DFT results

transition-state theory on r²SCAN+rVV10 gives the reaction O-H* + SiMe2(nBu)(NMe2) → O-SiMe2(nBu)* + HNMe2 (SiMe2(nBu)(NMe2) = butyl(dimethylamino)dimethylsilane) on amorphous Al2O3 with 7.2 OH per nm² (2.22 nm² cell, gas at 10 Pa) (remark: this method missed its lab check on sticking probabilities; a lower path may exist; one patch of a glass that a learned potential made; the slab has a lower form) a log10 of the site-normalized net reaction rate in s⁻¹ at 150 °C, with competing channels neglected of -1.3, a log10 of the site-normalized net reaction rate in s⁻¹ at 250 °C, with competing channels neglected of -2.0, a log10 of the site-normalized net reaction rate in s⁻¹ at 350 °C, with competing channels neglected of -2.4 and a log10 of the site-normalized net reaction rate in s⁻¹ at 450 °C, with competing channels neglected of -2.7.